Crystal; System; Method; Remark; Result
clean Ru(0001); "reaction Ru(chd)(CO)3 → Ru(chd)(CO)3* (between the inhibitors; Ru(chd)(CO)3 = tricarbonyl(1,3-cyclohexadiene)ruthenium) at a full inhibitor layer of trimethoxy(propyl)silane (bound by Si(nPr)(OMe)3 → SiC6H15O3* + ½ H2; 1.9 per nm²), 1.57 nm² cell, gas at 10 Pa"; transition-state theory on optB88-vdW//r2SCAN+rVV10; "not checked against measurements; from a constrained structure, not a true saddle; the inhibitors move aside, over an unknown barrier; the top may be a constrained point on the way into the layer; with estimated vibrations"; log10 of the rate constant of the reaction from the adsorbed state in s⁻¹ (250 °C) -1.9
dried amorphous SiO2 surface exposing strained Si sites (free OH density 1.4 nm⁻²); reaction GeH4 → GeH3* + H* (with the H going to the surface's O, opening one of the surface's Si-O bonds), 1.45 nm² cell, gas at 10 Pa; transition-state theory on HSE06-D3(BJ)//r2SCAN+rVV10; "r2SCAN+rVV10 missed its lab check on sticking probabilities; one patch of a glass that a learned potential made; the slab has a lower form"; "Arrhenius activation energy of the reaction from the adsorbed state (250 °C) 1.27 eV; log10 of the rate constant of the reaction from the adsorbed state in s⁻¹ (250 °C) -0.2; log10 of the reverse rate constant in s⁻¹ (250 °C) -6.7; log10 of the reaction probability per collision (250 °C) -11.4"
[CeF5(OH)]3- in aqueous media; octahedral, doublet; B3LYP-D4/C-PCM with no outer waters; -; "shortest bond length from Ce to F 2.333 Å; longest bond length from Ce to F 2.342 Å; bond length from Ce to hydroxide 2.411 Å"
Σ83 (119)[1-10] symmetric tilt grain boundary in diamond-cubic C; -; r2SCAN; "not checked against measurements; a lower structure may exist"; "grain boundary energy 3.471 J/m²; excess volume per area 0.17 Å"